First-principles data

We ran r2SCAN meta-GGA on Rb2Sr2TiNb2O10 (Ccc2) and found that its formation energy is -3.0 eV atom⁻¹.
We ran r2SCAN, against HSE06's band edges on a missing oxygen atom (VO) in Li4SiO4 (Cmcm) and found that its oxygen vacancy donor level below the conduction band minimum is 4.07 eV and its deepest defect energy level (above the VBM or below the CBM, whichever is closer) is 3.28 eV.
When KYZn4P4 (P-3m1) is calculated with r2SCAN+rVV10, the crystallographic density D_x is 4.26 g/cm3, the decomposition energy (negative if stable) is -29 meV atom⁻¹ and the cohesive energy per atom is 3.35 eV atom⁻¹.
When the (100) face of AgPO3 (P21/c) is calculated with r2SCAN meta-GGA, the surface energy σ is 0.3 J/m2.
When AgBa2AsSe (P63/mmc) is calculated with r2SCAN+rVV10, the net magnetization is 0.0 Bohr magnetons per atom.
When the (101) face of Pb2Zr (I4/mcm) is calculated with r2SCAN meta-GGA, the WF is 3.9 eV.
When a missing oxygen atom (VO) in TiHgO3 (C2/m) is calculated with a hydrogen-like model (on r2SCAN's band mass) (remark: a hydrogen-like estimate), the donor ionisation energy E_C − E_D calculated with HSE06 is 0.02 eV and the HSE06 energy separation between the deepest defect level and the nearest band edge is 0.10 eV.
When a substitutional magnesium impurity at the indium site (MgIn) in TiIn2ZnN4 (Pmn21) is calculated with the study of a defect (r2SCAN, against HSE06's band edges), the E_form (mid-gap Fermi level, growth conditions favoring the defect) is 1.24 eV.
When Ca4AuSb2 (I-42d) is calculated with r2SCAN meta-GGA, the net magnetization is 0.0 Bohr magnetons per atom.
We ran HSE06 hybrid DFT on Sc2Ca2O5 (Cmcm) and found that its calculated bandgap is 4.9 eV.
When GaP2O2N3 (Pbam) is calculated with HSE06 hybrid DFT, the calculated E_g^dir is 4.60 eV and the calculated E_g (with SOC) is 4.59 eV.
When In (P-3m1) is calculated with r2SCAN+rVV10, the formation energy is 0.0 eV atom⁻¹.
We ran r2SCAN meta-GGA on Ag24Si7BO32 (R3) and found that its shear modulus G is 24 GPa and its Young's modulus of elasticity is 68 GPa.
When the (110) surface of Ti3Cr3O (Fd-3m) (no spin) is calculated with r2SCAN meta-GGA, the surface energy σ is 2.7 J/m2.
When La9O20 (Cm) is calculated with r2SCAN meta-GGA (remark: the magnetic order is undecided), the maximum atomic magnetic moment μ_max is 0.28 μ_B, the spontaneous magnetization is 0.03 T and the energetic preference for ferromagnetism over the lowest-lying alternative ordering is 0.0 meV per magnetic atom.
When TaSnBaTlO6 (F-43m) is calculated with r2SCAN meta-GGA, the self-trapping energy for holes is 0.30 eV and the self-trapped hole (STH) level above E_v is 1.14 eV.
When the (0001) surface of Ti3Au2N2 (R-3m) is calculated with r2SCAN meta-GGA, the WF is 4.1 eV.
We ran r2SCAN meta-GGA on Sc6NiS5 (C2/m) and found that its formation energy is -1.8 eV atom⁻¹.
We ran r2SCAN+rVV10 on SnMg2O4 (P4122) and found that its net magnetization is 0.0 Bohr magnetons per atom.
When M'-type TaGdO4 is calculated with HSE06 hybrid DFT, the calculated E_g^dir is 6.09 eV, the crystallographic density D_x is 8.79 g/cm3 and the decomposition energy (negative if stable) is -59 meV atom⁻¹.
When NS2AsF6 (C2/m) is calculated with r2SCAN+rVV10, the formation energy is -1.6 eV atom⁻¹. Experiment gives NS2AsF6 (phase not stated) a formation enthalpy of -1413.8 kJ/mol (298 K, fluorine reaction calorimetry).
When the (031) surface of MgPt3Sn5 (Imm2) is calculated with DFT (PBEsol), the surface energy σ is 0.8 J/m2.
When GaLiSi2O6 (P21/c) is calculated with r2SCAN meta-GGA, the formation energy is -2.7 eV atom⁻¹.
We ran DFT (PBEsol) on the (110) face of BaSO4 (Pnma) (remark: perhaps lowered by a distortion) and found that its surface energy σ is 0.4 J/m2.
We ran r2SCAN meta-GGA on sillenite ZrBi12O20 and found that its net magnetization is 0.0 Bohr magnetons per atom.
We ran r2SCAN+rVV10 on inverse perovskite Ba3SiO and found that its volume is 30 Å^3/atom.
When RbThAgPo3 (Cmcm) is calculated with r2SCAN+rVV10, the crystallographic density D_x is 7.89 g/cm3, the decomposition energy (negative if stable) is -23 meV atom⁻¹ and the cohesive energy per atom is 3.86 eV atom⁻¹.
We ran r2SCAN+rVV10 on LiGeO2F (Pnma) and found that its formation energy is -2.4 eV atom⁻¹.
We ran r2SCAN+rVV10 on VCuRb2Te2Se2 (C2/c) and found that its crystallographic density D_x is 4.56 g/cm3, its decomposition energy (negative if stable) is 18 meV atom⁻¹ and its cohesive energy per atom is 3.53 eV atom⁻¹.
When InLiSe2 (R-3m) (NM calculation) is calculated with r2SCAN+rVV10, the crystallographic density D_x is 5.44 g/cm3 and the cohesive energy per atom is 3.40 eV atom⁻¹. Experiment gives InLiSe2 (orthorhombic, Pna21) a density of 4.47 g/cm³.
We ran r2SCAN+rVV10 on La2NI2 (R-3m) and found that its surface energy γ of the lowest-energy face in its most stable termination is 0.12 J/m2 and its work function Φ for the most stable facet and termination is 4.55 eV.
We ran r2SCAN meta-GGA on TiLi2K2O4 (P21/c) and found that its bulk modulus K is 43 GPa.